Calculated properties

PBEsol run on monoclinic GaAl₃P₂As₂ (Pm), ε = +2.4% along [001], all other strain components zero finished: lowest q = 0 optical phonon frequency ν_opt (minus sign if imaginary) = 73.46 cm-1
PBEsol run on monoclinic YSc₂AlN₄ (P2/m) finished: lowest q = 0 optical phonon frequency ν_opt (minus sign if imaginary) = -88.98 cm-1
PET-OMAD-S (machine-learned potential) run on Zn3GeSSe2Te (Pm) finished: lowest q = 0 optical phonon frequency ν_opt (minus sign if imaginary) = 42.55 cm-1
SevenNet-l3i5 (machine-learned potential) run on rhombohedral TlBiSe₂ (R3̄m), (0001) plane strained biaxially by +1% finished: lowest q = 0 optical phonon frequency ν_opt (minus sign if imaginary) = 37.84 cm-1
MACE-MPA-0 (machine-learned potential) run on cubic TaZn₂ (Fd3̄m) finished: lowest q = 0 optical phonon frequency ν_opt (minus sign if imaginary) = 102.4 cm-1
LDA run on GeBi2Sb2Te7 (P-3m1) finished: lowest q = 0 optical phonon frequency ν_opt (minus sign if imaginary) = 18.76 cm-1
PET-OMat-S (machine-learned potential) run on tetragonal Cs₂Sn₂Cl₃Br₃ (P4̄m2) finished: lowest q = 0 optical phonon frequency ν_opt (minus sign if imaginary) = -95.35 cm-1
GFN1-xTB (tight binding) run on tetragonal GeSi₂ (I4̄m2), +1% [001] uniaxial strain finished: lowest q = 0 optical phonon frequency ν_opt (minus sign if imaginary) = 82.31 cm-1
PET-OMAD-S (machine-learned potential) run on tetragonal ordered Al₀.₅In₀.₅Sb (P4̄m2), +0.75% [001] uniaxial strain finished: lowest q = 0 optical phonon frequency ν_opt (minus sign if imaginary) = 52.27 cm-1
PBEsol run on tetragonal MgGaCH (P4/mmm), in the unit cell of MgAlCH finished: lowest q = 0 optical phonon frequency ν_opt (minus sign if imaginary) = 149.1 cm-1
MACE-MPA-0 (machine-learned potential) run on tetragonal Ti₂W₂NiCu₃ (I4mm) finished: lowest q = 0 optical phonon frequency ν_opt (minus sign if imaginary) = -25.69 cm-1
r²SCAN+D3(BJ)-ATM run on GaSe, atomically thin sheet, in-plane uniaxial ε = +1.5%, ⊥ shortest lattice translation finished: lowest q = 0 optical phonon frequency ν_opt (minus sign if imaginary) = 57.44 cm-1
PET-OMat-S (machine-learned potential) run on trigonal Co₂NCl (P3m1) finished: lowest q = 0 optical phonon frequency ν_opt (minus sign if imaginary) = 85.76 cm-1
Stillinger-Weber (force field) run on WMoS2Se2, sheet, +1.5% biaxial strain in its plane finished: lowest q = 0 optical phonon frequency ν_opt (minus sign if imaginary) = 125.9 cm-1
PBE run on wurtzite CdSe (P6₃mc), (0001) plane strained biaxially by -0.75% finished: lowest q = 0 optical phonon frequency ν_opt (minus sign if imaginary) = 34.04 cm-1
PET-OMat-S (machine-learned potential) run on Ti2CoSi (F-43m) finished: lowest q = 0 optical phonon frequency ν_opt (minus sign if imaginary) = 186.8 cm-1
MACE-MPA-0 (machine-learned potential) run on hexagonal Ti₃Ni₃Ge₂Si (P6̄) finished: lowest q = 0 optical phonon frequency ν_opt (minus sign if imaginary) = 107.3 cm-1
PET-OMat-S (machine-learned potential) run on tetragonal FeMnNi (I4mm) (remark: not the ground state) finished: lowest q = 0 optical phonon frequency ν_opt (minus sign if imaginary) = 159.3 cm-1
PBE run on cubic perovskite CsMgF₃ finished: lowest q = 0 optical phonon frequency ν_opt (minus sign if imaginary) = 140.5 cm-1, average electronic part of the relative permittivity = 2.427, static refractive index n(0) averaged over directions = 1.558, refractive index difference ne − no = 0.000
PBEsol run on rhombohedral SnZrO₃ (R3m), (0001) plane strained biaxially by -1% finished: lowest q = 0 optical phonon frequency ν_opt (minus sign if imaginary) = 139.0 cm-1, average electronic part of the relative permittivity = 5.968, static refractive index n(0) averaged over directions = 2.443, refractive index difference ne − no = -0.099
SevenNet-0 (machine-learned potential) run on orthorhombic TiMoB₃ (Cmcm) finished: lowest q = 0 optical phonon frequency ν_opt (minus sign if imaginary) = 70.32 cm-1
PBE+D3(BJ) run on rhombohedral ordered GaTe₀.₅Se₀.₅ (R3m) finished: lowest q = 0 optical phonon frequency ν_opt (minus sign if imaginary) = 48.60 cm-1
PBEsol run on tetragonal ZrGeO₄ (I4̄m2), under 2 GPa pressure finished: lowest q = 0 optical phonon frequency ν_opt (minus sign if imaginary) = 156.2 cm-1, average electronic part of the relative permittivity = 4.399, static refractive index n(0) averaged over directions = 2.097, refractive index difference ne − no = 0.021
PBEsol run on β-HGaO₂ finished: lowest q = 0 optical phonon frequency ν_opt (minus sign if imaginary) = 150.7 cm-1, average electronic part of the relative permittivity = 3.975, static refractive index n(0) averaged over directions = 1.994; vs measured: HGaO2 (orthorhombic, Pnma): refractive index 1.84